crystal; symmetry; case; functional; remark; result; observed
ordered Cd0.8Hg0.2Te; I-4, No. 82; -; PET-MAD-S 1.6 (machine-learned potential); -; volume 35 Å³ per atom; -
SnMg2SiO6; R3, No. 146; -; MACE-MPA-0 (machine-learned potential); -; "shear modulus (Hill average) 84.70 GPa; Young's modulus (Hill average) 214.9 GPa; highest zone-centre vibration of the computed cell 679.4 cm⁻¹; energy of mixing from MgSiO3 and MgSnO3 in the R-3 structure 44.34 meV/atom; Poisson's ratio (Hill average) 0.269; longitudinal speed of sound in a polycrystal 7.567 km/s"; -
ordered Ta0.5Nb0.5S2; P6_3/mmc, No. 194; As_S defect (next to 3 Ta), doped with 12.5% arsenic; LAK; -; density of states within about 0.4 eV of the Fermi level 0.511 states/eV per atom; -
PbSiGe2; P-4m2, No. 115; -; r2SCAN; -; density of states within about 0.4 eV of the Fermi level 0.076 states/eV per atom; -
In2Au (100); P4/nmm, No. 129; thickness t = 8.9 Å; PBE; -; work function 4.1 eV; -
ferroelectric NbLiO3 (11-20); -; thickness t = 7.7 Å; PBE; -; calculated smallest direct gap 2.832 eV; bulk NbLiO3 (R3c): smallest direct gap 4.3 eV (single crystal, 298 K, direct transition)
ZnO; F-43m; (110) surface, 8.2 Å film; PBE+D3(BJ)+U; -; electron affinity 4.6 eV; ZnO (P63mc): electron affinity 4.2 eV (approximate)
rock-salt InP (001); -; thickness t = 10.9 Å; PBEsol; doubtful; density of states within about 0.2 eV of the Fermi level 0.466 states/eV per atom; -